formula; symmetry; method; remark; mixing enthalpy with respect to P-3m1 Sb₂Te₃ and P-3m1 In₂Te₃ [meV per atom]
monoclinic In₄Sb₂Te₉; C2/m, monoclinic; PBEsol+D3(BJ); doubtful: it includes the strain energy of another functional's geometry; -19.00